Compound; Symmetry; System; Theory; Result
beta-ZnP2; -; Ni at the P position (site 3 of 4), 1 out of 16; DFT (r2SCAN); "cell length a 8.842 Å; cell parameter along the b axis 7.229 Å; unit-cell parameter c 7.560 Å; ⟨d⟩ from the doped site to its 4 NNs 2.292 Å; change in average atomic volume -0.258 %"
VPd; P4/nmm; (001)-oriented surface, 17.8 Å thick; DFT (r2SCAN); electronic DOS in a window of about ±0.2 eV centered on the Fermi energy 1.234 states/eV per atom
Hf5RhSb2; I4/mcm; (100)-oriented surface, 10.9 Å thick; r2SCAN+D3(BJ); electronic DOS in a window of about ±0.2 eV centered on the Fermi energy 0.901 states/eV per atom
CsCl2; I4/mmm; -; r2SCAN+SOC; enthalpy of formation -1.58 eV/atom
BaInTeO6; P312; (11-20)-oriented surface, 5.5 Å thick; DFT-PBEsol; surface formation energy 0.87 J m⁻²
In4Sb3Se; I-42m; neutral In-on-Sb antisite (site 1 of 2), 32-atom host supercell; DFT-PBEsol; electronic DOS in a window of about ±0.4 eV centered on the Fermi energy 0.207 states/eV per atom
AgCuHgSiS4; I-4; Se at the S position, 1 out of 16; DFT-PBEsol; "computed width of the largest electronic gap close to EF 0.333 eV; computed HOMO-LUMO gap 0.333 eV"
PtPd5Cu6; C2/m; Ag at the Cu position (next to 6 Pd and 2 Pt), 1 out of 18; DFT (r2SCAN); electronic DOS in a window of about ±0.4 eV centered on the Fermi energy 1.089 states/eV per atom